Calculated properties

CoPt₂ in #139 by r²SCAN → resistivity times mean free path along worst axis 14.1 ×10⁻¹⁶ Ω m², spin polarisation of current 35 %
La5AgGa4 in P4/mmm by r²SCAN → resistivity times mean free path along worst axis 57.5 ×10⁻¹⁶ Ω m²
Hf5Al3C in P63/mcm by r²SCAN → resistivity times mean free path along worst axis 30.5 ×10⁻¹⁶ Ω m²
K₄MgF₅ in #87 by r²SCAN → resistivity times mean free path along worst axis 263 ×10⁻¹⁶ Ω m², spin polarisation of current 17 %